{"formula": "LaTlSeTe", "sg": "R3m", "xc": "LDA", "hole mass (harmonic mean over directions) [m_e]": 0.320}
{"formula": "Na5H4F", "sg": "C2/m", "xc": "WC", "hole mass (harmonic mean over directions) [m_e]": 1.625}
{"formula": "BeAg2SnS4", "sg": "I-4", "xc": "PBEsol", "hole mass (harmonic mean over directions) [m_e]": 0.466, "shear modulus (Hill average) [GPa]": 21.53, "Young's modulus (Hill average) [GPa]": 58.64, "elastic constant C11 [GPa]": 92.48, "elastic constant C12 [GPa]": 63.75}
{"formula": "LiAgHgBr4", "sg": "I-4", "xc": "PBEsol", "hole mass (harmonic mean over directions) [m_e]": 0.764, "shear modulus (Hill average) [GPa]": 4.69, "Young's modulus (Hill average) [GPa]": 12.57, "elastic constant C11 [GPa]": 17.65, "elastic constant C12 [GPa]": 12.13, "elastic constant C13 [GPa]": 11.32}
{"formula": "AuGaS2", "sg": "Cc", "xc": "r2SCAN", "hole mass (harmonic mean over directions) [m_e]": 0.432}
{"formula": "AuGaSe2", "sg": "I-42m", "xc": "WC", "hole mass (harmonic mean over directions) [m_e]": 0.565}
{"formula": "LaAlNb2O8", "sg": "P2", "xc": "HSE06", "remark": "doubtful", "hole mass (harmonic mean over directions) [m_e]": 2.667}
{"formula": "BaCaZnP2", "sg": "Cmc21", "xc": "r2SCAN+rVV10", "hole mass (harmonic mean over directions) [m_e]": 0.352}